Calculated properties

| Compound | Space group | Case | Method | Remark | Computed band gap [eV] |
|---|---|---|---|---|---|
| TiRu2NiAl2 | Cmmm | - | optB86b-vdW | - | 0.00 |
| Zr3Pd4Bi2As2 | I-42m | - | GW (G0W0@r2SCAN) | - | 0.50 |
| In2Al2N3Sb | C2 | - | HLE16 | - | 0.00 |
| Ba2LaRuO6 | R-3 | -2% [11-20] uniaxial strain | DFT-HSE06 | not the ground state | 2.21 |